{"compound": "SrRh2F11 (110)", "space_group": "I4/mcm, #140", "system": "F (out of Rh2F4) termination above RhF4 and, on the other side, 4 F termination above Rh2F3 (out of Rh2F4) and 4 F", "method": "DFT (r2SCAN)", "mean surface energy [J/m²]": 0.29, "mean tensile surface stress averaged over directions [N/m]": 0.4}
{"compound": "CaCo2Ga3 (100)", "space_group": "Cmcm, #63", "system": "Ga termination above Co and, on the other side, CaGa termination above Ga", "method": "DFT (r2SCAN)", "mean surface energy [J/m²]": 1.16, "mean tensile surface stress averaged over directions [N/m]": 0.6}
{"compound": "MnNi2Al3 (100)", "space_group": "P4/mmm, #123", "system": "MnNi2 termination above 3 Al and, on the other side, 3 Al termination above MnNi2", "method": "DFT (r2SCAN)", "mean surface energy [J/m²]": 2.31, "mean tensile surface stress averaged over directions [N/m]": 2.2}
{"compound": "hexagonal TaSi2 (10-10)", "system": "Ta termination above 2 Si and, on the other side, 2 Si termination above Si", "method": "DFT (r2SCAN)", "mean surface energy [J/m²]": 2.42, "mean tensile surface stress averaged over directions [N/m]": 1.2}
{"compound": "AlTi7N8 (100)", "space_group": "Fm-3m, #225", "system": "Ti4N4 termination above AlTi3N4 and, on the other side, AlTi3N4 termination above Ti4N4", "method": "DFT (r2SCAN)", "mean surface energy [J/m²]": 1.50, "mean tensile surface stress averaged over directions [N/m]": 4.1}
{"compound": "DyZn5 (10-10)", "space_group": "P6/mmm, #191", "system": "Zn termination above 2 Zn and, on the other side, DyZn termination above Zn", "method": "DFT (r2SCAN)", "mean surface energy [J/m²]": 1.35, "mean tensile surface stress averaged over directions [N/m]": 0.9}
{"compound": "Mg2SnSiP4", "space_group": "I-4", "system": "(110) surface, ending in P over MgSn and, on the other side, ending in MgSiP2 over P", "method": "DFT (r2SCAN)", "mean surface energy [J/m²]": 0.84, "empty surface states below conduction bottom [eV]": 0.59, "mean tensile surface stress averaged over directions [N/m]": 0.6}
{"compound": "Zn3Te2Se (101)", "space_group": "Cc, #9", "system": "Zn termination above ZnTe2Se", "method": "r2SCAN+rVV10", "mean surface energy [J/m²]": 0.46, "mean tensile surface stress averaged over directions [N/m]": 0.4}
{"compound": "ScRuGa", "space_group": "Imma", "system": "(011) surface, ending in half a plane of Sc over Ru and, on the other side, ending in half a plane of Sc over RuGa2", "method": "DFT (r2SCAN)", "mean surface energy [J/m²]": 1.97, "mean tensile surface stress averaged over directions [N/m]": 1.9}
{"compound": "ScMn6Sn6", "space_group": "P6/mmm", "system": "(10-10) surface, ending in 2 Sn over 4 Mn and, on the other side, ending in ScMn2Sn2 over 2 Sn", "method": "DFT (r2SCAN)", "mean surface energy [J/m²]": 0.94, "mean tensile surface stress averaged over directions [N/m]": 0.7}
{"compound": "Co3In2S2 (10-11)", "space_group": "R-3m, #166", "system": "CoIn termination above S and, on the other side, S termination above Co2In", "method": "DFT (r2SCAN)", "mean surface energy [J/m²]": 1.20, "mean tensile surface stress averaged over directions [N/m]": 0.5}
{"compound": "MgSi2B12 (101)", "space_group": "Pnma, #62", "system": "B termination above SiB3 and, on the other side, B termination above SiB3, Mg, 2 B, 2 B, B, SiB3, Mg, 3 B, Si, B, 2 B, 2 B, 3 B and Si", "method": "DFT (r2SCAN)", "mean surface energy [J/m²]": 2.88, "mean tensile surface stress averaged over directions [N/m]": 0.4}
{"compound": "gamma-MnP4 (110)", "system": "P termination above P and MnP and, on the other side, P termination above P, P, P and MnP2", "method": "DFT (r2SCAN)", "mean surface energy [J/m²]": 1.39, "mean tensile surface stress averaged over directions [N/m]": 2.2}
{"compound": "antiperovskite Mn3RhN (110)", "system": "MnRhN termination above 2 Mn and, on the other side, 2 Mn termination above MnRhN", "method": "DFT (r2SCAN)", "mean surface energy [J/m²]": 1.91, "mean tensile surface stress averaged over directions [N/m]": 1.2}
{"compound": "B2CS (101)", "space_group": "I-42d, #122", "system": "half a layer of S termination above B", "method": "DFT (r2SCAN)", "mean surface energy [J/m²]": 1.93, "mean tensile surface stress averaged over directions [N/m]": 1.7}
{"compound": "Cu3Al (110)", "space_group": "P4/mmm, #123", "system": "CuAl termination above 2 Cu and, on the other side, 2 Cu termination above CuAl", "method": "DFT (r2SCAN)", "mean surface energy [J/m²]": 1.81, "mean tensile surface stress averaged over directions [N/m]": 1.4}
{"compound": "C15 HfFe2", "space_group": "Fd-3m", "system": "(111) surface, ending in Hf over Fe and, on the other side, ending in 3 Fe over Hf", "method": "DFT (r2SCAN)", "mean surface energy [J/m²]": 2.63, "mean tensile surface stress averaged over directions [N/m]": 1.1}
{"compound": "Mg3TaRh4 (011)", "space_group": "Pmmm, #47", "system": "MgRh termination above MgRh and TaRh and, on the other side, MgRh termination above TaRh", "method": "DFT (r2SCAN)", "mean surface energy [J/m²]": 1.94, "mean tensile surface stress averaged over directions [N/m]": 0.9}
{"compound": "Sr14Al8Ge3 (10-11)", "space_group": "R-3, #148", "system": "Sr2Al (out of Sr3Al2) termination above Al and, on the other side, SrAl (out of Sr3Al2) termination above Al", "method": "DFT (r2SCAN)", "mean surface energy [J/m²]": 0.74, "mean tensile surface stress averaged over directions [N/m]": -0.1}
{"compound": "Ag3InAl2Se6", "space_group": "I-4", "system": "(105) surface, ending in Ag over AgSe and, on the other side, ending in InSe over Se", "method": "r2SCAN+rVV10", "mean surface energy [J/m²]": 0.54, "filled surface states above valence top [eV]": 0.32, "mean tensile surface stress averaged over directions [N/m]": 0.3}
{"compound": "NiCu2Zn5", "space_group": "I4/mmm", "system": "(001) surface, ending in NiZn over 2 Zn and, on the other side, ending in 2 Zn over 2 Cu", "method": "DFT (r2SCAN)", "mean surface energy [J/m²]": 1.47, "mean tensile surface stress averaged over directions [N/m]": 1.8}
{"compound": "LaCr2Al20", "space_group": "Fd-3m", "system": "(100) surface, ending in half a plane of Al over Al and, on the other side, ending in half a plane of Al over 2 Al", "method": "DFT (r2SCAN)", "mean surface energy [J/m²]": 1.12, "mean tensile surface stress averaged over directions [N/m]": 1.1}
{"compound": "orthorhombic FeB4 (010)", "system": "half a layer of B termination above B and B and, on the other side, half a layer of B termination above Fe", "method": "DFT (r2SCAN)", "mean surface energy [J/m²]": 3.41, "mean tensile surface stress averaged over directions [N/m]": 6.9}
{"compound": "Ba8As5Se", "space_group": "I-4", "system": "(110) surface, ending in half a plane of Se over Ba", "method": "r2SCAN+rVV10", "mean surface energy [J/m²]": 0.74, "mean tensile surface stress averaged over directions [N/m]": -0.1}